DFT results

| formula | symmetry | system | theory | remark | work function Φ [eV] |
|---|---|---|---|---|---|
| Hf$_2$Ta$_2$S$_3$Se$_5$ | Pm | 2D form, 1 layer | rMS-RPBEl | doubtful | 5.08 |
| CrPt$_5$ | P4/mmm | (1 1 0) surface, 7.7 Å film | DFT-r2SCAN | doubtful | 5.26 |
| La$_3$As$_2$S | Immm | (1 0 0) surface, 8.5 Å film | DFT-r2SCAN | - | 2.75 |
| Nb$_5$Bi | Cmmm | (1 0 0) surface, 6.9 Å film | rMS-RPBEl | - | 4.28 |